First-principles data

Task: estimate the r2SCAN meta-GGA result for rhombohedral V6Mo(11-20) in R-3.
Answer: surface energy σ 3.0 J/m²

Q: What does r2SCAN meta-GGA give for thortveitite-type Ca2As2O7(11-1) (remark: perhaps lowered by a distortion)?
A: The surface energy σ is 0.8 J/m².

Task: estimate the r2SCAN meta-GGA result for orthorhombic TaZnAl(011) in Amm2.
Answer: surface energy σ 2.2 J/m²

Q: What does r²SCAN+rVV10 give for monoclinic SnSiO3(010) in P2/c?
A: The surface energy σ is 0.8 J/m².

Task: estimate the r2SCAN meta-GGA result for defect chalcopyrite ZnGa2Te4(103) in I-4.
Answer: surface energy σ 0.4 J/m²

Q: What does r2SCAN meta-GGA give for orthorhombic Al2VO5(100) in Cmcm?
A: The surface energy σ is 1.2 J/m².

Task: estimate the r2SCAN meta-GGA result for orthorhombic ScTaB4(112) in Immm.
Answer: surface energy σ 2.9 J/m²

Q: What does r²SCAN+rVV10 give for cubic perovskite BaNbO3(310) in Pm-3m?
A: The surface energy σ is 1.7 J/m².